Computed values

[optB86b-vdW] a bilayer of GaSe-type Ga2SSe (Se-Ga-Ga-S from the bottom) on H-MoTe2 midway between AbA BccB and AbA CaaC stacking, sites lettered from the bottom, anions in capitals, strained to a common lattice (remark: not checked against measurements; sensitive to the choice of valence shells): energy relative to AbA BccB stacking = 19.50 meV per unit cell, vertical distance between the nearest atomic planes of adjacent layers = 3.469 Å
[DFT-LDA] parallel bilayer of GaS on H-MoTe2 in AbA CaaC stacking, sites lettered from the bottom, anions in capitals, strained to a common lattice (remark: not checked against measurements): energy relative to AbA BccB stacking = 16.55 meV per unit cell, vertical distance between the nearest atomic planes of adjacent layers = 3.260 Å, electrostatic potential difference (vacuum above minus vacuum below) = 41.7 mV, interlayer shear frequency ω_S in the rigid-layer model = 14.3 cm^-1, ω_LBM (rigid layers) = 26.0 cm^-1